Calculated properties

We ran r2SCAN with HSE06 band edges on an As substitutional on O in rutile germania in P4_2/mnm (remark: the host's gap may be too narrow; the carriers probably lie mostly on the host's atoms; this method missed its lab check) and found that its E(+1/0) - E_VBM is 2.60 eV, its E_CBM - E(+1/0) is 1.15 eV, its E(0/-1) - E_VBM is 3.58 eV and its E_CBM - E(0/-1) is 0.18 eV.
When one extra Bi atom in organosilicate glass (SiCOH) with a 1:1 methyl:Si ratio (lowest-energy site per supercell, averaged over supercells) is calculated with DFT (r2SCAN) (remark: not checked against measurements; the glass is a bond-switching model), the E(+2/+1) - E_VBM is 0.51 eV, the E(+1/0) - E_VBM is 2.24 eV and the E(0/-1) - E_VBM is 4.59 eV.